MgCdZn2O4 (space group Pm), -1% uniaxial strain along [001]; HSE06@PBE; theoretical energy gap 2.41 eV
ZrTaSi4 (space group P2); LAK; theoretical energy gap 0.00 eV
HfZrO4 (space group P-4m2), at 3 GPa; B3LYP; theoretical energy gap 6.26 eV
PbGeS2Se2, 2D form; revPBE; theoretical energy gap 0.00 eV